crystal	case	method	remark	result
*SiHBr → *SiBr + *H over Mo(321)	-	r2SCAN+rVV10//rev-vdW-DF2	not checked against measurements	energy change of the surface reaction, each species adsorbed on its own 0.34 eV
clean Ru(0001)	reaction [C5H14NSi]* + CoCp(CO)2 → C5H5* + [C5H14NSi]Co(CO)2* (CoCp(CO)2 = dicarbonyl(cyclopentadienyl)cobalt) at a full inhibitor layer of (dimethylamino)trimethylsilane (bound by SiMe3(NMe2) → SiC5H14N* + ½ H2; 1.9 per nm²), A = 1.57 nm² per cell	rev-vdW-DF2//r2SCAN+rVV10	not checked against measurements	ΔE, separated reactants → adsorbed products 0.56 eV
a-SiO2 slab with 4.1 surface OH per nm²	reaction O-H* + HfCp(OMe)3 → O-Hf(C5H5)(OMe)2* + MeOH (HfCp(OMe)3 = (cyclopentadienyl)trimethoxohafnium), A = 1.45 nm² per cell	optB88-vdW//r2SCAN+rVV10	not checked against measurements; one patch of a glass that a learned potential made; the slab has a lower form	ΔE, separated reactants → adsorbed products -1.89 eV; energy of the separated products relative to the separated reactants -1.27 eV; energy required to desorb the gaseous product 0.62 eV
clean Cu(111)	reaction HfCpCl3 → Hf(C5H5)Cl2* + Cl* (HfCpCl3 = trichloro(cyclopentadienyl)hafnium), A = 0.88 nm² per cell	RPBE//r2SCAN+rVV10	not checked against measurements	ΔE, separated reactants → adsorbed products 1.08 eV
*CCHCHC(C)O → *CCHCHCC + *O over Rh(211)	-	optB88-vdW//rev-vdW-DF2	not checked against measurements	energy change of the surface reaction, each species adsorbed on its own 0.12 eV